r2SCAN ΔSCF on r2SCAN+rVV10 geometries run on amorphous SiO2 with 4.1 OH groups/nm², C atom (in a molecule with no bond to the surface; bonded to 3 H and Si; one of 3 alike) of intact adsorbed SiMe3(OMe), adsorption density 0.69 nm⁻² (remark: not checked against measurements; one small patch, and a learned potential made the glass; the surface is metastable, as it has a lower form) finished: core-level C 1s binding-energy shift (relative to C bonded to 3 H and Si in gaseous SiMe3(OMe)) = -0.42 eV, initial-state part of the C 1s shift (relative to C bonded to 3 H and Si in gaseous SiMe3(OMe)) = 0.19 eV, final-state (screening) part of the C 1s shift (relative to C bonded to 3 H and Si in gaseous SiMe3(OMe)) = -0.61 eV